Computed values

RPBE gives a neutral Sn vacancy in zinc blende SiSn (supercell of 32 atoms) (remark: doubtful) a net spin magnetization integrated over the cell of 0.397 Bohr magnetons and a maximum site-projected spin moment of 0.034 Bohr magnetons.
DFT-PBEsol gives Al substituting for Pb in rock-salt PbTe (Fm-3m) (1 in 16) (remark: doubtful: the moment doesn't fit the electron count, so bands are partly filled on this k-mesh) a net spin magnetization integrated over the cell of 0.623 Bohr magnetons and a maximum site-projected spin moment of 0.076 Bohr magnetons.
DFT-PBEsol predicts that substitutional O on the N site (site 3 of 3) in N8Si6Sr (Imm2, No. 44) (1/16 substitution) has a net spin magnetization integrated over the cell of 0.999 Bohr magnetons and a maximum site-projected spin moment of 0.101 Bohr magnetons.
DFT-PBE predicts that a neutral In vacancy in AsIn2P (P-4m2, No. 115) (supercell of 32 atoms) (remark: doubtful: the moment doesn't fit the electron count, so bands are partly filled on this k-mesh) has a net spin magnetization integrated over the cell of 1.889 Bohr magnetons and a maximum site-projected spin moment of 0.161 Bohr magnetons.
revTPSS gives substitutional Sn on the B site (site 1 of 2) in boron nitride (BN) (P-6m2, No. 187) (1/18 substitution) a net spin magnetization integrated over the cell of 1 Bohr magnetons and a maximum site-projected spin moment of 0.321 Bohr magnetons.
DFT-r2SCAN predicts that substitutional N on the O site (site 4 of 4) in MgO3Zn2 (Pmm2, No. 25) (1/24 substitution) has a net spin magnetization integrated over the cell of 1 Bohr magnetons and a maximum site-projected spin moment of 0.585 Bohr magnetons.
PBE+D3(BJ) predicts that Sb substituting for Mo (site 2 of 2) in WMoS2Se2 (Pm) (1 in 4) (remark: doubtful: the moment doesn't fit the electron count, so bands are partly filled on this k-mesh) has a net spin magnetization integrated over the cell of 0.814 Bohr magnetons and a maximum site-projected spin moment of 0.143 Bohr magnetons.
RPBE predicts that a neutral P vacancy in AsGa2P (P3m1, No. 156) (supercell of 36 atoms) (remark: doubtful) has a net spin magnetization integrated over the cell of 0.005 Bohr magnetons and a maximum site-projected spin moment of 0.000 Bohr magnetons.
SCAN predicts that a neutral Ga vacancy (site 4 of 6) in Ga3P2As (Cm) (36-atom cell) has a net spin magnetization integrated over the cell of 1 Bohr magnetons and a maximum site-projected spin moment of 0.178 Bohr magnetons.
DFT-PBEsol gives substitutional F on the O site (next to 1 Fe and 2 Sb) in ferric antimonate (FeSbO4) (Cmmm, No. 65) (1/16 substitution) (remark: doubtful) a net spin magnetization integrated over the cell of 0.016 Bohr magnetons and a maximum site-projected spin moment of 3.663 Bohr magnetons.
RPBE gives Cl substituting for O (site 3 of 6) in Pb3ZrTi2O9 (Cm) (1 in 18) (remark: doubtful: the moment doesn't fit the electron count, so bands are partly filled on this k-mesh) a net spin magnetization integrated over the cell of 0.563 Bohr magnetons and a maximum site-projected spin moment of 0.287 Bohr magnetons.
DFT (LDA) gives substitutional N on the O site (site 2 of 3) in thortveitite-type indium pyrosilicate (dopant: N, 7.14%) a net spin magnetization integrated over the cell of 1 Bohr magnetons and a maximum site-projected spin moment of 0.442 Bohr magnetons.
DFT-PBEsol predicts that substitutional Ga on the Si site in Ge3N8Si3 (P-6, No. 174) (1/6 substitution) (remark: doubtful) has a net spin magnetization integrated over the cell of 0.077 Bohr magnetons and a maximum site-projected spin moment of 0.055 Bohr magnetons.
DFT-PBE gives a neutral N vacancy (site 6 of 6) in Al2GaN3 (Cm, No. 8) (supercell of 24 atoms) (remark: doubtful) a net spin magnetization integrated over the cell of 0.458 Bohr magnetons and a maximum site-projected spin moment of 0.055 Bohr magnetons.
PBE+D3(BJ) predicts that Cl substituting for S in Al2SeS (P-6m2) (1 in 18) (remark: doubtful) has a net spin magnetization integrated over the cell of 0.500 Bohr magnetons and a maximum site-projected spin moment of 0.006 Bohr magnetons.
vdW-DF-C09 gives a neutral Bi vacancy (site 1 of 2) in Bi2O6PbTi (R3, No. 146) (supercell of 30 atoms) (remark: doubtful) a net spin magnetization integrated over the cell of 0.000 Bohr magnetons and a maximum site-projected spin moment of 0.000 Bohr magnetons.
RPBE gives a neutral C vacancy (next to 1 Si) in C2SiSn (P3m1, No. 156) (supercell of 32 atoms) (remark: doubtful) a net spin magnetization integrated over the cell of 0.438 Bohr magnetons and a maximum site-projected spin moment of 0.196 Bohr magnetons.
DFT-PBE predicts that substitutional Ni on the Li site in CoLi2O4Ti (C2/m, No. 12) (dopant: Ni, 25%) has a net spin magnetization integrated over the cell of 7 Bohr magnetons and a maximum site-projected spin moment of 2.278 Bohr magnetons.
DFT-PBE predicts that substitutional In on the Cd site (site 2 of 2) in Cd2MnS3 (P3m1, No. 156) (dopant: In, 25%) (remark: not the ground state; doubtful: the moment doesn't fit the electron count, so bands are partly filled on this k-mesh) has a net spin magnetization integrated over the cell of 9.286 Bohr magnetons and a maximum site-projected spin moment of 4.139 Bohr magnetons.
PBE+D3(BJ) gives a neutral N vacancy (site 1 of 4) in α-trisilicon tetranitride (supercell of 28 atoms) a net spin magnetization integrated over the cell of 0.999 Bohr magnetons and a maximum site-projected spin moment of 0.203 Bohr magnetons.
DFT-PBE predicts that neutral interstitial H in yttrium sesquioxide (Y2O3) (R-3c, No. 167) (supercell of 30 atoms) has a net spin magnetization integrated over the cell of 1 Bohr magnetons and a maximum site-projected spin moment of 0.611 Bohr magnetons.
DFT-PBE predicts that substitutional Au on the Pb site in a sheet of FIPb (+1.5% in-plane biaxial strain, 1 in 8 substituted) (remark: doubtful) has a net spin magnetization integrated over the cell of 0.110 Bohr magnetons and a maximum site-projected spin moment of 0.030 Bohr magnetons.
r2SCAN+D3(BJ) gives substitutional Pb on the Al site in AlGaIn2O6 (R3, No. 146) (1/4 substitution) a net spin magnetization integrated over the cell of 0.926 Bohr magnetons and a maximum site-projected spin moment of 0.225 Bohr magnetons.
DFT-PBEsol gives a neutral O interstitial in F6O4PbZr3 (Fm-3m, No. 225) (supercell of 28 atoms) (remark: doubtful: the moment doesn't fit the electron count, so bands are partly filled on this k-mesh) a net spin magnetization integrated over the cell of 1.807 Bohr magnetons and a maximum site-projected spin moment of 1.211 Bohr magnetons.